L12 Ag3In, Ag-site Ni, 8.33% Ni doping / r2SCAN / mean density of states in a window of roughly ±0.4 eV centred on EF 0.333 states/eV per atom
gamma TiAl, Al-site As, 1 of 16 replaced / HSE06 / mean density of states in a window of roughly ±0.4 eV centred on EF 0.540 states/eV per atom
ScAl2Si2 [#164] / PBEsol / mean density of states in a window of roughly ±0.4 eV centred on EF 0.338 states/eV per atom
Mn2FeAs [#216], neutral Mn monovacancy (next to 4 As and 4 Mn), periodic cell with 32 atoms / PBEsol (remark: doubtful) / mean density of states in a window of roughly ±0.4 eV centred on EF 0.712 states/eV per atom / degree of spin polarisation around EF 72.86 % / net spin magnetic moment per cell 23.02 μB / maximum spin magnetic moment on a single atom 2.882 μB